When Li on Zn's site in BeZnGe2As4 (space group I-42m) (in the growth that favours it most) is calculated with r2SCAN with HSE06 band edges, the formation energy (charge 0, Fermi level at VBM) is 0.96 eV and the formation energy (charge -1, Fermi level at VBM) is 0.98 eV.
When the (010) ScB₂C₂ surface (space group Pbam, no. 55) (outermost layer Sc, subsurface C and, on the other side, outermost layer BC, subsurface BC) is calculated with r²SCAN, the average surface energy is 3.35 J m⁻² and the mean tensile surface stress τ (in-plane average) is -1.6 N/m.
We ran r²SCAN on CuNbO₃F (space group P-1, no. 2) and found that its total magnetic moment per atom is 0.00 μB/atom.
When the (102) chalcopyrite AgAlSe₂ surface (outermost layer Se, subsurface Ag₂Al₂Se₂) is calculated with r²SCAN, the filled surface-state position with respect to the VB maximum is 0.37 eV and the scalar surface stress ½ Tr f (positive if tensile) is 0.4 N/m.